Computed values

HSE06 run on Ti6MoAl5 in Cmmm, #65 finished: theoretical energy gap = 0.00 eV
rVV10 run on TiGe3 in Cmcm, #63 finished: theoretical energy gap = 0.00 eV
HSE06 run on Tl2NbO3F in I4mm, #107, uniaxial strain ∥ [100]: -1.5% finished: theoretical energy gap = 2.93 eV
B3PW91 run on C12H12N2Te2 in P-1, #2, at p = 6 GPa finished: theoretical energy gap = 2.22 eV